the study of doping limits (r2SCAN, against HSE06's band edges) predicts that Sr2SiS4 (space group P21/m) has an n-type doping limit below the CBM of 1.42 eV.

the study of doping limits (r2SCAN, against HSE06's band edges) predicts that the barium rhodium silicide BaRh2Si9 (space group C2/c, #15) has an n-type doping limit below the CBM of -0.70 eV, an EF − EV at the p-type doping limit of -0.41 eV and a doping limit (lesser of n-type and p-type) of -0.70 eV.

the study of doping limits (r2SCAN, against HSE06's band edges) predicts that sapphire (Al2O3) has an n-type doping limit below the CBM of 1.53 eV and an EF − EV at the p-type doping limit of 0.86 eV.

the study of doping limits (r2SCAN, against HSE06's band edges) predicts that ordered Cd0.75Zn0.25O (space group Pmn21, #31) has an n-type doping limit below the CBM of -2.29 eV, an EF − EV at the p-type doping limit of 0.36 eV and a doping limit (lesser of n-type and p-type) of -2.29 eV.